First-principles data

Task: estimate the HSE06 hybrid DFT result for ordered Mg0.5Cd0.5Te0.75Se0.25 (C2, no. 5).
Answer: calculated band gap Eg 2.31 eV

Q: What does r2SCAN meta-GGA give for the (201) surface plane of ordered YSe0.75S0.25 (Cmmm, no. 65)?
A: The E_vac − EF is 2.55 eV.

Task: estimate the r2SCAN+rVV10 result for Cr2UO6 (P-31m).
Answer: net magnetization 0.00 Bohr magnetons per atom

Task: estimate the r2SCAN+rVV10 result for Cu2HgSnSe3S (Cm, no. 8).
Answer: volume per atom 23.4 Å³ per atom